Calculated properties

crystal; space group; system; method; remark; result
adsorbed AlBr(N(CH3)2)2 on the aluminum-terminated (110) surface of Al3Ti; -; -; optB88-vdW//rev-vdW-DF2; the same calculation in rev-vdW-DF2 missed its lab check; "adsorption energy E_ads (negative = bound) -2.88 eV; formation energy referenced to solid Al and gas-phase HBr, CH4, NH3 and H2 -1.01 eV"
InGaZnO4 (amorphous, quench rate = 270 K/ps); -; "O atom (bonded to 1 In and 2 Ga; 1.62 Å from the defect) at interstitial H (charge -1; as a hydroxyl; nearest metals Zn at 2.5 Å, Ga at 2.6 Å, Zn at 2.6 Å, Ga at 2.8 Å and In at 2.8 Å)"; DFT-r2SCAN; "not checked against measurements; a learned potential made the glass; it may ionize in a larger cell; metals trap two of the electrons, and in HSE06 such forms are almost never as stable as charge +1; without the cell's charged background, about 0.2 eV higher per unit of positive charge; with the core hole its sign may differ"; "O 1s binding energy shift in the initial-state approximation, relative to the O mean in the pristine film 0.17 eV; initial-state O 1s core-level shift (CLS) from the same atom's binding energy in the pristine structure 0.25 eV"
zinc-blende SiGe; -; vanadium in an interstitial position, ordered alloy, ground-state structure in each charge state; DFT-HSE06; "the spin is unsure; not checked against measurements"; "relaxation volume in charge state 0 3.6 Å^3; slope of the defect formation energy versus biaxial strain in the (001) plane (tensile positive) for charge state 0 -25 meV/%; strain derivative of the defect formation energy for uniaxial stress along [110] (tensile strain positive), charge state 0, minimum over defect orientations -19 meV/%; strain sensitivity of the defect formation energy under [110] uniaxial tensile stress, signed maximum over orientations (q = 0) -5 meV/%"
Sn-doped rutile TiO2 (1 Sn replacing Ti in 8 formula units); -; (110) film, 0% epitaxial strain, C2/m structure; DFT-PBEsol; not checked against measurements; "strain energy referenced to the fully relaxed, stress-free cell 0.0 meV per formula unit; ⟨σ_∥⟩ (tension positive) 0.0 GPa"
CoLaSi3; #107; crystal structure from r2SCAN; HSE06 + Boltzmann transport with a constant mean free path; the same calculation in r2SCAN missed its lab check; "ordinary low-field Hall coefficient R_H for B ∥ a at 295 K (negative for electrons) 0.601 ×10⁻¹⁰ m³/C; ordinary Hall resistivity per unit field ρ_H/B at 295 K for weak B along c (negative for electron-like conduction) -0.445 ×10⁻¹⁰ m³/C; ordinary Hall coefficient R_0 in the weak-field limit at 295 K, averaged over directions (negative for electron-like carriers) 0.252 ×10⁻¹⁰ m³/C"
gas-phase dissociative ionization e⁻ + GaEtCl2 → GaEtCl⁺ + Cl + 2 e⁻; -; -; B2GP-PLYP-D3(BJ)//ωB97X-D3(BJ); not checked against measurements; 0 K thermochemical limit for the reaction 11.16 eV
amorphous 3:1:2 indium-gallium-zinc oxide; -; "O atom (bonded to 3 In and 1 Zn; 3.78 Å from the defect) at an O vacancy holding two H (charge +2; as one H on metal and a hydroxyl; the missing O was bonded to 2 In and 1 Ga; nearest metals Ga at 1.8 Å, In at 2.2 Å, In at 2.4 Å, Ga at 3.4 Å and Zn at 3.5 Å)"; LAK on r2SCAN geometries; "such values missed their lab check; a learned potential made the glass; the sign means little, as η is near 1"; ¹⁷O quadrupolar coupling constant C_Q -1.53 MHz
H loss from cyclic CH2CH2CH2CH2CHCH* to cyclic CH2CH2CH2CHCHCH* and adsorbed H on Al-terminated RuAl(100); -; -; RPBE//rev-vdW-DF2; not checked against measurements; Δ_rE for separately adsorbed species -0.03 eV
transition state for formation of Cu(SiCl3) and SiCl4 from CuCl and Si2Cl6 by homogeneous vapor-phase silylation; -; on the S = 0 spin surface; ωB97X-D3(BJ); -; "magnitude of the imaginary wavenumber 96 cm⁻¹; Cu–Si distance for the extra bond between the two reactants 2.29 Å; Mayer bond index of the additional Cu–Si bond joining the two reactants 0.59; total Hirshfeld charge of the reactant 1 fragment 0.14 e"
molybdenite (molybdenum disulfide); #194; P–H complex (P_S–H_i), 2H polytype, at the measured lattice, charge 0, atom: S with 3 Mo at 2.40 Å, 4.4 Å from the defect; PBEsol ΔSCF on r2SCAN geometries; such values missed their lab check, which had only other elements; E_B(S 2p) − E_B(S 2p, perfect crystal) -0.07 eV
one Li atom on free-standing pristine monolayer h-BN, at 6% biaxial tension; -; -; RPBE on r2SCAN+rVV10 geometries; not checked against measurements; ΔE‡ for passage through the sheet, relative to the landing site 4.32 eV
elementary step Mo(NH2)Br* → Mo(NH2)* + Br* on β-Mo2N(001) (Mo/N termination); -; -; harmonic transition-state theory on optB88-vdW//rev-vdW-DF2; "the same calculation in rev-vdW-DF2 missed its lab check on barriers; the program warned about an electronic state"; "log10(k_f/s⁻¹) at 200 °C 6.4; log10(k_f/s⁻¹) at 300 °C 7.5; log10(k_f/s⁻¹) at 400 °C 8.3"
amorphous In-Ga-Zn oxide (In:Ga:Zn = 1:3:2); -; Zn atom (bonded to 5 O at 1.94 to 2.41 Å), defect-free, quenched sample 5; r2SCAN with semicore states; "such values missed their lab check; a learned potential made the glass"; nuclear quadrupole coupling constant C_Q of ⁶⁷Zn 19.8 MHz
the gas-phase dissociative ionization e⁻ + BF(NH2)2 → B(NH2)2 + F⁺ + 2 e⁻; -; -; CCSD(T)//ωB97X-D3(BJ); not checked against measurements; 0 K thermochemical limit for the reaction 24.55 eV
subsurface interstitial F under the Si-terminated CoSi2(111) surface; -; 2.0 F atoms/nm², most stable site up to 2.58 Å deep; rev-vdW-DF2; -; "vertical position of F above the clean surface's outermost atoms -2.34 Å; nearest F–Si separation 1.77 Å; nearest F–Co separation 1.94 Å; q_Bader(F) -0.93 e"
slab model of the monoclinic ZrO2 (-101) surface (P21/c, free-standing, 8 cation layers); -; equilibrium in-plane lattice, per-area values based on the as-cut area, adsorbate-free; one-shot HSE06 on r2SCAN+rVV10 orbitals and geometries; not checked against measurements; "surface energy per unit area (mean of both faces) 1.33 J/m^2; energy difference E − E_m (m: bulk monoclinic P21/c phase) 366.3 meV per cation"
hydroxylated α-quartz SiO2(0001) (9.7 geminal silanols/nm²); -; ordered monolayer of the aminosilane C15H35NSi (O-H* + R-SiMe2(NMe2) → O-SiMe2R* + HNMe2, R = undecyl); r2SCAN+rVV10 on rev-vdW-DF2 geometries; this kind of calculation missed its lab check; energetically most favorable coverage on a per-molecule basis (out of 1.95, 2.44 and 3.25) 1.95 molecules/nm²
the reaction HCl* → Cl* + H* on Rh(111) precovered with 4.0 Cl per nm²; -; 1.01 nm² cell; RPBE//rev-vdW-DF2; "any barrier to entering the layer is left out; the saddle is mainly another motion than the bond's breaking"; transition-state energy relative to the gas-phase reactant 0.34 eV
C40 niobium disilicide; #181; -; RPBE//rev-vdW-DF2; not checked against measurements; "Gibbs energy of formation, harmonic approximation, 200 °C -0.517 eV/atom; Gibbs energy of formation, harmonic approximation, 300 °C -0.514 eV/atom; Gibbs energy of formation, harmonic approximation, 400 °C -0.511 eV/atom"
single bromine atom on a suspended graphene membrane with one carbon atom missing; -; -; RPBE-D3(0) on r2SCAN+rVV10 geometries; "r2SCAN+rVV10 missed the one such barrier measured; the atom probably desorbs more easily than it passes; partly strain, at r2SCAN+rVV10's lattice constant"; activation barrier for migration from the landing site through the 2D layer 6.01 eV
perovskite-phase SrTiO3; -; (001) film at +2% biaxial strain, space group Ima2, pseudocubic axes a ≤ b; PBEsol on r2SCAN+rVV10 geometries; this method missed its lab check; "electronic dielectric constant along a 5.69; high-frequency dielectric constant along b 5.69; cc component of the high-frequency dielectric tensor ε_∞ 6.10"
first transition state in the aqueous cleavage of the Si-N bond of Si(NH2)2F-NHSiH3 (a cluster model of silicon nitride) by water; -; "no further explicit waters, etchant at 1 mol/L, associative path; at this point: Si-O forms and H transfer"; B3LYP-D4/C-PCM; -; "interatomic distance r(Si-N) for the bond to the departing group 1.712 Å; magnitude of the imaginary wavenumber 1367 cm⁻¹; length of the forming Si–O bond 2.169 Å; angle between the forming bond and the leaving-group bond 84 degrees"
*CH3CH(CH3)NC(CH3)(O)NCH(CH3)CH3 → *CH3CH(CH3)NC(CH3)(O)NC(CH3)CH3 + *H over Co(0001); -; -; harmonic transition-state theory on rev-vdW-DF2; this method missed its lab check on barriers; "log10(k_f/s⁻¹) at 200 °C 9.3; log10(k_f/s⁻¹) at 300 °C 9.9; log10(k_f/s⁻¹) at 400 °C 10.3; log10 of the reverse reaction rate per site in s⁻¹ at unit coverages and 300 °C 5.9"
Si(100)-(2×1):H with one H per dimer atom; -; reaction Mo(CO)6 → Mo(CO)5* + CO, simulation cell cross-section 1.18 nm²; rev-vdW-DF2//r2SCAN+rVV10; not checked against measurements; "reaction energy from the separated reactants to the adsorbed products 0.38 eV; ΔE_rxn (separated reactants → separated products) 0.57 eV; energy required to desorb the gaseous product 0.19 eV"